Calculated properties

[HSE06 hybrid DFT] ordered Hf0.5Zr0.5O2 [Pc], Ta(Hf)–Sr(Hf) complex, chemically ordered alloy, most stable configuration at every charge state (remark: not checked against measurements): variation in defect formation energy with Fermi level at the top of the valence band, charge state -1, isotropic volume change of -1.5% = 214 meV, variation in defect formation energy with Fermi level at the top of the valence band, charge state -1, isotropic volume change of +1.5% = -212 meV, strain-induced shift in formation energy under -2% in-plane biaxial strain on (001), q = -1, E_F = E_VBM = 337 meV, strain-induced shift in formation energy under +2% in-plane biaxial strain on (001), q = -1, E_F = E_VBM = -381 meV, formation energy relative to the unstrained crystal at -1% strain under [100] uniaxial stress, charge -1, Fermi energy at the valence band edge = 31 meV, formation energy relative to the unstrained crystal at +1% strain under [100] uniaxial stress, charge -1, Fermi energy at the valence band edge = -37 meV
[HSE06 hybrid DFT] corundum (aluminum(III) oxide), Ca(Al)–C(Al) complex, lowest formation energy configuration for each q (remark: not checked against measurements): change in defect formation energy at -1.5% volumetric strain under hydrostatic deformation, charge state 0 = 319 meV, change in defect formation energy at +1.5% volumetric strain under hydrostatic deformation, charge state 0 = -326 meV, ΔE_form (-2% biaxial strain, (001) plane, q = 0) = 598 meV, ΔE_form (+2% biaxial strain, (001) plane, q = 0) = -669 meV, strain-induced shift in formation energy for the lowest-energy defect orientation, uniaxial stress along [100], -1% strain, q = 0 = 69 meV, strain-induced shift in formation energy for the lowest-energy defect orientation, uniaxial stress along [100], +1% strain, q = 0 = -157 meV
[HSE06 hybrid DFT] zinc-blende GaAs [F-43m], Na on Ga's site, in its lowest form at each charge (remark: the spin is unsure): change in defect formation energy at -1.5% volumetric strain under hydrostatic deformation, charge state 0 = 95 meV, change in defect formation energy at +1.5% volumetric strain under hydrostatic deformation, charge state 0 = -98 meV, change in defect formation energy at -2% biaxial strain in the (001) plane, most favorable orientation, charge state 0 = 64 meV, change in defect formation energy at +2% biaxial strain in the (001) plane, most favorable orientation, charge state 0 = -228 meV, strain-induced shift in formation energy for the lowest-energy defect orientation, uniaxial stress along [110], -1% strain, q = 0 = 20 meV, strain-induced shift in formation energy for the lowest-energy defect orientation, uniaxial stress along [110], +1% strain, q = 0 = -62 meV
[HSE06 hybrid DFT] zircon-type hafnium(IV) silicate, Ni(Hf), lowest formation energy configuration for each q (remark: the supercell may bias an open shell's anisotropy; not checked against measurements): change in defect formation energy at -1.5% volumetric strain under hydrostatic deformation, charge state 0 = 31 meV, change in defect formation energy at +1.5% volumetric strain under hydrostatic deformation, charge state 0 = -70 meV, ΔE_form (-2% biaxial strain, (001) plane, q = 0) = -230 meV, ΔE_form (+2% biaxial strain, (001) plane, q = 0) = -7 meV, strain-induced shift in formation energy for the lowest-energy defect orientation, uniaxial stress along [100], -1% strain, q = 0 = -76 meV, strain-induced shift in formation energy for the lowest-energy defect orientation, uniaxial stress along [100], +1% strain, q = 0 = -18 meV